First-principles data

(010) monoclinic Au2 La3 Si4 surface (C2/m), slab thickness = 6.4 Å / BEEF-vdW / average DOS within approximately ±0.2 eV of the Fermi level 0.641 states/eV per atom
Fe4 Ni1 Pd2 Pt2, (100)-oriented slab, with a thickness of about 11 Å, orientation given in the ordered crystal's own axes / HSE06 / average DOS within approximately ±0.2 eV of the Fermi level 0.373 states/eV per atom / near-EF spin polarization -52.48 % / highest spin moment of any atom 3.508 μB
Nb3Ge2 (P4/mbm) / optB88-vdW / average DOS within approximately ±0.2 eV of the Fermi level 0.626 states/eV per atom
Mg2 Pd4 Sn3, (001)-oriented slab, film thickness ca. 9 Å, {0001} surface in the underlying hexagonal setting / optB88-vdW / average DOS within approximately ±0.2 eV of the Fermi level 0.660 states/eV per atom
Heusler Co2MnGa (Fm-3m), (110) surface, 6.0 Å film / vdW-DF-cx / average DOS within approximately ±0.2 eV of the Fermi level 1.018 states/eV per atom / near-EF spin polarization 5.23 % / highest spin moment of any atom 3.187 μB
Ru1 Ta1 Zr1, (110)-oriented slab, roughly 11 angstroms thick / LDA / average DOS within approximately ±0.2 eV of the Fermi level 0.832 states/eV per atom
(010) monoclinic Al5 Co1 Cu4 surface (C2/m), slab thickness = 6.0 Å / HISS / average DOS within approximately ±0.2 eV of the Fermi level 0.322 states/eV per atom
BaSbAs (P21/m) / HISS (remark: doubtful) / average DOS within approximately ±0.2 eV of the Fermi level 0.220 states/eV per atom